VTa$_{3}$O$_{8}$ in No. 10, +2% biaxial strain in (001), no Poisson relaxation
functional: CHGNet 0.3.0 (machine-learned potential)
E(ε) − E(0): 8.905 meV atom⁻¹
mean in-plane normal stress in the tension-positive convention: 5.713 GPa

Ga$_{2}$InN$_{3}$ in No. 8, biaxial ε$_{∥}$ = -2%, (100) plane
functional: GFN1-xTB (tight binding)
E(ε) − E(0): 6.645 meV atom⁻¹
mean in-plane normal stress in the tension-positive convention: -3.866 GPa

LN-type SnZnO$_{3}$, ε_[11-20] = -2%, uniaxial
functional: MACE-MPA-0 (machine-learned potential)
E(ε) − E(0): 2.991 meV atom⁻¹
applied uniaxial stress (σ > 0 for tension): -4.038 GPa

AlGa$_{5}$P$_{6}$ in No. 156, biaxial ε$_{∥}$ = +1%, (0001) plane
functional: GGA-PBE
E(ε) − E(0): 2.399 meV atom⁻¹
mean in-plane normal stress in the tension-positive convention: 1.803 GPa

GaAl$_{2}$InO$_{6}$ in No. 146, biaxial ε$_{∥}$ = +3%, (0001) plane
functional: r²SCAN
E(ε) − E(0): 26.64 meV atom⁻¹
mean in-plane normal stress in the tension-positive convention: 14.16 GPa

NiCoMn$_{2}$ in No. 123, sheared by +3.6% between the [100] and [001] axes
functional: MACE-MPA-0 (machine-learned potential)
E(ε) − E(0): 6.326 meV atom⁻¹
shearing stress: 4.587 GPa

alpha-GeTe, biaxial ε$_{∥}$ = +1.6%, (11-20) plane
functional: DFT-LDA
E(ε) − E(0): 3.962 meV atom⁻¹
mean in-plane normal stress in the tension-positive convention: 1.465 GPa

SnPtLu in No. 189, biaxial ε$_{∥}$ = +3%, (0001) plane
functional: r²SCAN
remark: doubtful
E(ε) − E(0): 14.39 meV atom⁻¹

MoWSe$_{4}$ in No. 187, ε_[0001] = -2.25%, uniaxial
functional: GFN1-xTB (tight binding)
E(ε) − E(0): 2.661 meV atom⁻¹
applied uniaxial stress (σ > 0 for tension): -2.103 GPa

Ni$_{3}$CoSi$_{8}$ in No. 221, biaxial ε$_{∥}$ = -0.5%, (001) plane
functional: r²SCAN
E(ε) − E(0): 0.388 meV atom⁻¹
mean in-plane normal stress in the tension-positive convention: -0.974 GPa

ZrNb4C2N3 in R3m, +1.6% biaxial strain in the (0001) plane, other dimensions held
functional: PET-MAD-S 1.6 (machine-learned potential)
E(ε) − E(0): 10.26 meV atom⁻¹
mean in-plane normal stress in the tension-positive convention: 9.044 GPa

cubic perovskite CsCdF3 in Pm-3m, #221, ε_biax = +2% in the (111) plane
functional: PET-OMat-S (machine-learned potential)
E(ε) − E(0): 3.704 meV atom⁻¹
mean in-plane normal stress in the tension-positive convention: 1.543 GPa

ZnMgO$_{2}$ in No. 156, biaxial ε$_{∥}$ = +1.5%, (0001) plane
functional: GGA-PBE
E(ε) − E(0): 3.339 meV atom⁻¹
mean in-plane normal stress in the tension-positive convention: 2.827 GPa

TiMgS$_{3}$ in No. 1, sheared by +0.75% between the [100] and [010] axes
functional: GGA-PBEsol
E(ε) − E(0): 0.123 meV atom⁻¹
shearing stress: 0.200 GPa

B$_{2}$NP in No. 156, biaxial ε$_{∥}$ = +1%, (11-20) plane
functional: GFN1-xTB (tight binding)
E(ε) − E(0): 3.134 meV atom⁻¹
mean in-plane normal stress in the tension-positive convention: 5.473 GPa

osbornite (TiN), ε_[111] = +1%, uniaxial
functional: GFN1-xTB (tight binding)
E(ε) − E(0): 0.952 meV atom⁻¹
applied uniaxial stress (σ > 0 for tension): 2.629 GPa

ZnMg$_{3}$O$_{4}$ in No. 166, ε_[11-20] = +1%, uniaxial
functional: MACE-MPA-0 (machine-learned potential)
E(ε) − E(0): 0.741 meV atom⁻¹
applied uniaxial stress (σ > 0 for tension): 2.405 GPa

Al$_{2}$NiCo in No. 65, biaxial ε$_{∥}$ = +0.5%, (001) plane
functional: PET-OMat-S (machine-learned potential)
E(ε) − E(0): 0.322 meV atom⁻¹
mean in-plane normal stress in the tension-positive convention: 0.889 GPa

8H-SiC, biaxial ε$_{∥}$ = +1.5%, (10-10) plane
functional: PET-OMat-S (machine-learned potential)
E(ε) − E(0): 7.443 meV atom⁻¹
mean in-plane normal stress in the tension-positive convention: 7.424 GPa

Zn$_{5}$CdO$_{6}$ in No. 8, ε_[100] = +1%, uniaxial
functional: PET-OMAD-S (machine-learned potential)
E(ε) − E(0): 0.345 meV atom⁻¹
applied uniaxial stress (σ > 0 for tension): 0.938 GPa

Ti2VCN2 in C2/m, -0.5% biaxial strain in the (100) plane
functional: GFN1-xTB (tight binding)
E(ε) − E(0): 0.293 meV atom⁻¹
mean in-plane normal stress in the tension-positive convention: -2.155 GPa

GeSi3O8 in Pmmm, +1.6% biaxial strain in the (001) plane
functional: PET-OMAD-S+D3(BJ) (machine-learned potential)
E(ε) − E(0): 9.817 meV atom⁻¹
mean in-plane normal stress in the tension-positive convention: 11.83 GPa

AlGa$_{3}$N$_{4}$ in No. 8, ε_[001] = -1.2%, uniaxial
functional: GGA-PBEsol
E(ε) − E(0): 1.512 meV atom⁻¹
applied uniaxial stress (σ > 0 for tension): -3.538 GPa

V$_{2}$NbTaN$_{4}$ in No. 25, +3% biaxial strain in (001), no Poisson relaxation
functional: GGA-PBE
E(ε) − E(0): 42.52 meV atom⁻¹
mean in-plane normal stress in the tension-positive convention: 21.45 GPa

NiCo$_{4}$Fe$_{5}$ in No. 166, biaxial ε$_{∥}$ = +1.5%, (0001) plane
functional: MACE-MPA-0 (machine-learned potential)
E(ε) − E(0): 6.899 meV atom⁻¹
mean in-plane normal stress in the tension-positive convention: 6.168 GPa

Ga$_{3}$InP$_{4}$ in No. 160, +2.4% axial strain along [1-100] at fixed cross-section
functional: PET-OMat-S (machine-learned potential)
E(ε) − E(0): 5.099 meV atom⁻¹
applied uniaxial stress (σ > 0 for tension): 2.982 GPa

CdI$_{2}$, nanosheet, biaxially strained in plane by +1%
functional: SevenNet-0 (machine-learned potential)
E(ε) − E(0): 0.961 meV atom⁻¹
mean normal membrane stress (tension positive): 0.278 N/m

SiO2 in P6222, +0.5% biaxial strain in the (0001) plane
functional: GGA-PBE
E(ε) − E(0): 0.324 meV atom⁻¹
mean in-plane normal stress in the tension-positive convention: 0.743 GPa

CdNiPt$_{2}$ in No. 12, +1% biaxial strain in (010), no Poisson relaxation
functional: DFT-LDA
remark: doubtful
E(ε) − E(0): 4.265 meV atom⁻¹

wurtzite CuI, ε_[0001] = +1.6%, uniaxial
functional: WC
E(ε) − E(0): 1.340 meV atom⁻¹
applied uniaxial stress (σ > 0 for tension): 1.029 GPa

TiAg$_{2}$BaSe$_{4}$ in No. 23, biaxial ε$_{∥}$ = +2%, (001) plane
functional: PET-MAD-S 1.6 (machine-learned potential)
E(ε) − E(0): 4.419 meV atom⁻¹
mean in-plane normal stress in the tension-positive convention: 1.302 GPa

ZrTaCN in P3m1, -1.5% biaxial strain in the (0001) plane, other dimensions held
functional: PET-OMAD-S (machine-learned potential)
E(ε) − E(0): 11.09 meV atom⁻¹
mean in-plane normal stress in the tension-positive convention: -10.78 GPa